DFT results

Crystal  Symmetry  Functional  Average volume per atom [Å³/atom]
MgLiSb  P4/nmm, No. 129  PBEsol  21.1
ZrTe2  Pa-3, No. 205  PBE+D3(BJ)  29.4